Computed values

According to r2SCAN with HSE06 band edges, interstitial Si in B4C (Cm) (in the growth that favours it most, with chemical potentials relative to the elements of -0.08 eV for Si) (remark: a lower state may be missing; an unsure finite-size correction; not checked against measurements) has a defect formation energy ΔHD,q (q = +4, EF = EV) of 2.74 eV, a defect formation energy ΔHD,q (q = +3, EF = EV) of 3.94 eV and a defect formation energy ΔHD,q (q = +2, EF = EV) of 4.32 eV.
According to r2SCAN with HSE06 band edges, a substitutional Al impurity at the Si site in alpha-trisilicon tetranitride (P31c) (6c site, 4 N neighbors, mean distance 1.73 Å, chemical potentials giving the lowest formation energy: Δμ(Al) = -2.23 eV, Δμ(Si) = -1.6 eV (elemental references)) (remark: not checked against measurements) has a defect formation energy ΔHD,q (q = -1, EF = EV) of 3.12 eV and a defect formation energy with EF halfway between the VBM and CBM of 0.06 eV.
According to r2SCAN+rVV10 with HSE06 band edges, interstitial B in trigonal Te (P3121) (in the growth that favours it most, with chemical potentials relative to the elements of 0 eV for B) (remark: an unsure finite-size correction; a lower state may be missing; not checked against measurements) has a defect formation energy ΔHD,q (q = +1, EF = EV) of 2.08 eV, a defect formation energy ΔHD,q (q = 0, EF = EV) of 2.42 eV, a defect formation energy ΔHD,q (q = -1, EF = EV) of 2.90 eV, a defect formation energy ΔHD,q (q = -3, EF = EV) of 4.35 eV and a defect formation energy with EF halfway between the VBM and CBM of 2.39 eV.
At the HSE level, La on W's site in 2H-WS2 (P63/mmc) (with the pure elements as reservoirs) (remark: a hybrid suits this metal reservoir poorly; not checked against measurements) shows a defect formation energy ΔHD,q (q = -3, EF = EV) of 5.13 eV.
At the r2SCAN+rVV10 with HSE06 band edges + a hydrogenic model with r2SCAN's band mass level, a Cl interstitial defect in InAs (indium monoarsenide) (growth conditions chosen to minimise the dopant's formation energy, Cl chemical potential -1.71 eV referenced to the element) (remark: a lower state may be missing; not checked against measurements) shows a defect formation energy ΔHD,q (q = 0, EF = EV) of 2.27 eV.
At the r2SCAN with HSE06 band edges level, a substitutional B impurity at the O site in orthorhombic HfZrO₄ (hafnium zirconate) (Cmmm) (at the 4j Wyckoff position with 2 Hf and 1 Zr nearest neighbors averaging 2.10 Å, under the most favorable growth conditions for the defect, Δμ_B = -0.18 eV and Δμ_O = -4.2 eV with respect to the pure elements) (remark: the host itself is unstable; the chemical potentials are unsure; not checked against measurements) shows a defect formation energy ΔHD,q (q = +4, EF = EV) of -9.79 eV, a defect formation energy ΔHD,q (q = +3, EF = EV) of -6.82 eV, a defect formation energy ΔHD,q (q = +2, EF = EV) of -2.49 eV, a defect formation energy ΔHD,q (q = +1, EF = EV) of 1.62 eV, a defect formation energy ΔHD,q (q = 0, EF = EV) of 5.56 eV and a defect formation energy ΔHD,q (q = -1, EF = EV) of 9.48 eV.
According to r2SCAN with HSE06 band edges, a Pt interstitial defect in rhombohedral lanthanum aluminium oxide (R3̄c) (growth conditions chosen to minimise the dopant's formation energy, Pt chemical potential 0 eV referenced to the element) (remark: a lower state may be missing; the defect may not keep this charge in a larger cell; an unsure finite-size correction; not checked against measurements) has a defect formation energy ΔHD,q (q = +4, EF = EV) of 2.50 eV.
At the r2SCAN with HSE06 band edges level, interstitial H in cubic Y2O3 (Ia-3) (in the growth that favours it most, with chemical potentials relative to the elements of -0.71 eV for H) (remark: a lower state may be missing; not checked against measurements) shows a defect formation energy ΔHD,q (q = +1, EF = EV) of -1.99 eV, a defect formation energy ΔHD,q (q = -1, EF = EV) of 4.76 eV and a defect formation energy with EF halfway between the VBM and CBM of 0.83 eV.
At the r2SCAN with HSE06 band edges level, a substitutional Ga impurity at the Si site in orthorhombic Si₂ON₂ (disilicon dinitride oxide) (Cmc2₁) (growth conditions chosen to minimise the dopant's formation energy, chemical potentials of -0.27 eV (Ga) and -1.69 eV (Si) referenced to the elements) (remark: an unsure finite-size correction; not checked against measurements) shows a defect formation energy ΔHD,q (q = -3, EF = EV) of 16.68 eV.
At the r2SCAN with HSE06 band edges level, P on O's site in MgO (Fm-3m) (in the growth that favours it most, with chemical potentials relative to the elements of -0.18 eV for P and -4.7 eV for O) (remark: not checked against measurements) shows a defect formation energy ΔHD,q (q = +2, EF = EV) of 1.96 eV, a defect formation energy ΔHD,q (q = +1, EF = EV) of 3.54 eV, a defect formation energy ΔHD,q (q = 0, EF = EV) of 5.85 eV, a defect formation energy ΔHD,q (q = -1, EF = EV) of 9.19 eV and a defect formation energy with EF halfway between the VBM and CBM of 5.85 eV.
At the r2SCAN with HSE06 band edges level, a substitutional In impurity at the Si site in orthorhombic Si₂CN₄ (silicon carbodiimide nitride) (Aea2) (μ_In − μ_In(elemental) = -0.23 eV, μ_Si − μ_Si(elemental) = -2.98 eV) (remark: the host itself is unstable; the chemical potentials are unsure; not converged with the cell's size; not checked against measurements) shows a defect formation energy ΔHD,q (q = -1, EF = EV) of 3.68 eV, a defect formation energy ΔHD,q (q = -2, EF = EV) of 8.94 eV and a defect formation energy with EF halfway between the VBM and CBM of 0.80 eV.
At the r2SCAN+rVV10 with HSE06 band edges level, a substitutional Be impurity at the Ge site in α-germanium(II) telluride (growth conditions chosen to minimise the dopant's formation energy, chemical potentials of -0.84 eV (Be) and 0 eV (Ge) referenced to the elements) (remark: the defect may not keep this charge in a larger cell; not checked against measurements) shows a defect formation energy ΔHD,q (q = -1, EF = EV) of 1.87 eV.
According to r2SCAN with HSE06 band edges, a Co interstitial defect in cubic perovskite strontium titanium trioxide (growth conditions chosen to minimise the dopant's formation energy, Co chemical potential 0 eV referenced to the element) (remark: a lower state may be missing; not checked against measurements) has a defect formation energy ΔHD,q (q = +5, EF = EV) of -3.80 eV, a defect formation energy ΔHD,q (q = +4, EF = EV) of -4.06 eV, a defect formation energy ΔHD,q (q = +3, EF = EV) of -3.19 eV, a defect formation energy ΔHD,q (q = +2, EF = EV) of -1.75 eV, a defect formation energy ΔHD,q (q = +1, EF = EV) of 0.91 eV and a defect formation energy with EF halfway between the VBM and CBM of 1.58 eV.
According to HSE, a Si interstitial defect in wurtzite beryllium monoxide (μi = μi(pure element) for every species) (remark: a lower state may be missing; not converged with the cell's size; not checked against measurements) has a defect formation energy ΔHD,q (q = -4, EF = EV) of 41.28 eV.
At the HSE level, a substitutional Ag impurity at the In site in rhombohedral ZnInGaO₄ (IGZO) (R3m) (μi = μi(pure element) for every species) (remark: not checked against measurements) shows a defect formation energy ΔHD,q (q = -2, EF = EV) of 9.96 eV.
According to HSE, Ta on Al's site in YAG (Y3Al5O12) (Ia-3d) (on the 16a site with 6 O neighbours at a mean 1.92 Å, with the pure elements as reservoirs) (remark: a hybrid suits this metal reservoir poorly; not checked against measurements) has a defect formation energy ΔHD,q (q = -2, EF = EV) of 16.28 eV.
According to r2SCAN+rVV10 with HSE06 band edges, a F interstitial defect in rhombohedral diantimony tritelluride (growth conditions chosen to minimise the dopant's formation energy, F chemical potential -3.24 eV referenced to the element) (remark: an unsure finite-size correction; a lower state may be missing; not checked against measurements) has a defect formation energy ΔHD,q (q = +1, EF = EV) of 1.25 eV, a defect formation energy ΔHD,q (q = -1, EF = EV) of 0.94 eV and a defect formation energy with EF halfway between the VBM and CBM of 0.72 eV.
At the r2SCAN with HSE06 band edges level, a Mn interstitial defect in tetragonal GeSi₃ (P4̄m2) (ordered alloy, under the most favorable growth conditions for the defect, Δμ_Mn = -0.83 eV relative to the elemental phase) (remark: a lower state may be missing; not checked against measurements) shows a defect formation energy ΔHD,q (q = +2, EF = EV) of 1.60 eV, a defect formation energy ΔHD,q (q = +1, EF = EV) of 1.86 eV, a defect formation energy ΔHD,q (q = 0, EF = EV) of 2.60 eV and a defect formation energy with EF halfway between the VBM and CBM of 2.32 eV.
According to r2SCAN+rVV10 with HSE06 band edges, a Cu interstitial defect in 2H-tungsten(IV) selenide (growth conditions chosen to minimise the dopant's formation energy, Cu chemical potential 0 eV referenced to the element) (remark: a lower state may be missing; the defect may not keep this charge in a larger cell; not checked against measurements) has a defect formation energy ΔHD,q (q = -1, EF = EV) of 3.85 eV.
At the r2SCAN with HSE06 band edges level, a substitutional P impurity at the N site in monoclinic InAl₇N₈ (Cm) (ordered alloy structure, 2a position with 4 bonds to Al averaging 1.94 Å in the host, μ − μ(element) = -1.29 eV for P and -0.2 eV for N) (remark: an unsure finite-size correction; not checked against measurements) shows a defect formation energy ΔHD,q (q = +6, EF = EV) of 2.18 eV and a defect formation energy ΔHD,q (q = +3, EF = EV) of 2.62 eV.
At the r2SCAN with HSE06 band edges level, Pt on Zr's site in ZrO2 (Pca21) (in the growth that favours it most, with chemical potentials relative to the elements of 0 eV for Pt and -8.99 eV for Zr) (remark: not checked against measurements) shows a defect formation energy ΔHD,q (q = -4, EF = EV) of 15.21 eV and a defect formation energy with EF halfway between the VBM and CBM of 1.50 eV.
According to r2SCAN with HSE06 band edges, Er on In's site in bixbyite In2O3 (Ia-3) (on the 24d site with 6 O neighbours at a mean 2.19 Å, with chemical potentials relative to the elements of 0 eV for Er and 0 eV for In) (remark: the guest's 4f shell is frozen; not checked against measurements) has a defect formation energy ΔHD,q (q = 0, EF = EV) of -4.66 eV and a defect formation energy with EF halfway between the VBM and CBM of -4.66 eV.
At the r2SCAN with HSE06 band edges level, a substitutional H impurity at the O site in ferroelectric lithium metaniobate (R3c) (growth conditions chosen to minimise the dopant's formation energy, chemical potentials of -0.71 eV (H) and -3.56 eV (O) referenced to the elements) (remark: not checked against measurements) shows a defect formation energy ΔHD,q (q = +3, EF = EV) of -8.41 eV, a defect formation energy ΔHD,q (q = +1, EF = EV) of -2.33 eV and a defect formation energy with EF halfway between the VBM and CBM of -0.86 eV.
At the r2SCAN with HSE06 band edges level, a substitutional Na impurity at the Si site in zinc blende GeSi (growth conditions chosen to minimise the dopant's formation energy, chemical potentials of -0.42 eV (Na) and 0 eV (Si) referenced to the elements) (remark: not checked against measurements) shows a defect formation energy ΔHD,q (q = 0, EF = EV) of 3.55 eV, a defect formation energy ΔHD,q (q = -2, EF = EV) of 5.13 eV, a defect formation energy ΔHD,q (q = -3, EF = EV) of 6.30 eV and a defect formation energy with EF halfway between the VBM and CBM of 3.55 eV.
At the r2SCAN with HSE06 band edges level, a substitutional Li impurity at the C site in 3C-carborundum (F4̄3m) (growth conditions chosen to minimise the dopant's formation energy, chemical potentials of -0.42 eV (Li) and -0.59 eV (C) referenced to the elements) (remark: an unsure finite-size correction; not checked against measurements) shows a defect formation energy ΔHD,q (q = +3, EF = EV) of 1.13 eV.
At the r2SCAN with HSE06 band edges level, Mg on Pb's site in tetragonal PbTiO3 (P4mm) (in the growth that favours it most, with chemical potentials relative to the elements of -5.08 eV for Mg and -1.59 eV for Pb) (remark: not checked against measurements) shows a defect formation energy ΔHD,q (q = 0, EF = EV) of 1.20 eV and a defect formation energy with EF halfway between the VBM and CBM of 1.20 eV.
At the r2SCAN with HSE06 band edges level, a substitutional Si impurity at the O site in tetragonal perovskite barium metatitanate (Wyckoff 1b site with 2 Ti neighbours, mean distance 2.05 Å, under the most favourable growth conditions, Δμ_Si = -0.73 eV and Δμ_O = -5.08 eV relative to the elemental phases) (remark: the perfect host is probably unstable at 0 K; not checked against measurements) shows a defect formation energy ΔHD,q (q = +4, EF = EV) of -6.92 eV, a defect formation energy ΔHD,q (q = +3, EF = EV) of -3.95 eV, a defect formation energy ΔHD,q (q = +2, EF = EV) of -1.23 eV and a defect formation energy ΔHD,q (q = -2, EF = EV) of 12.10 eV.
At the r2SCAN with HSE06 band edges level, Ru on Al's site in alpha-AlF3 (R-3c) (with chemical potentials relative to the elements of 0 eV for Ru and 0 eV for Al) (remark: not checked against measurements) shows a defect formation energy ΔHD,q (q = +1, EF = EV) of 4.71 eV, a defect formation energy ΔHD,q (q = 0, EF = EV) of 8.68 eV, a defect formation energy ΔHD,q (q = -1, EF = EV) of 15.54 eV and a defect formation energy with EF halfway between the VBM and CBM of 8.68 eV.
According to r2SCAN with HSE06 band edges + a polaron self-interaction correction, a substitutional Bi impurity at the Si site in α-quartz silicon(IV) oxide (P3₂21) (growth conditions chosen to minimise the dopant's formation energy, chemical potentials of -1.9 eV (Bi) and -6.86 eV (Si) referenced to the elements) (remark: not converged with the cell's size; not checked against measurements) has a defect formation energy ΔHD,q (q = 0, EF = EV) of 2.96 eV.
According to r2SCAN+rVV10 with HSE06 band edges, a Mg interstitial defect in AlSb (aluminium antimonide) (growth conditions chosen to minimise the dopant's formation energy, Mg chemical potential -0.5 eV referenced to the element) (remark: a lower state may be missing; the guest may have taken a host atom's site; not checked against measurements) has a defect formation energy ΔHD,q (q = 0, EF = EV) of 2.04 eV.
At the r2SCAN with HSE06 band edges + a polaron self-interaction correction level, a substitutional Ta impurity at the Ga site in β-gallium sesquioxide (4i lattice site bonded to 6 O, mean bond length 2.00 Å, best-case growth environment, elemental-referenced chemical potentials of -2.49 eV (Ta) and -0.17 eV (Ga)) (remark: a lower state may be missing; not checked against measurements) shows a defect formation energy ΔHD,q (q = +1, EF = EV) of -2.34 eV.
At the r2SCAN with HSE06 band edges level, a Ru interstitial defect in anatase titanium(IV) oxide (I4₁/amd) (growth conditions chosen to minimise the dopant's formation energy, Ru chemical potential 0 eV referenced to the element) (remark: a lower state may be missing; an unsure finite-size correction; the guest may have taken a host atom's site; not checked against measurements) shows a defect formation energy ΔHD,q (q = +5, EF = EV) of -9.75 eV, a defect formation energy ΔHD,q (q = +4, EF = EV) of -8.07 eV and a defect formation energy with EF halfway between the VBM and CBM of -0.81 eV.